First-principles data

Al3 C3 Gd1 (space group P6₃/mmc, hexagonal), neutral C antisite on the Al site (3-fold site), 42-atom supercell
functional: DFT (PBEsol)
DOS near EF (about ±0.4 eV): 0.091 states/eV per atom
spin polarization near the Fermi level: 4.44 %
total spin magnetic moment of the cell: 42.47 μB
maximum spin magnetic moment on a single atom: 6.903 μB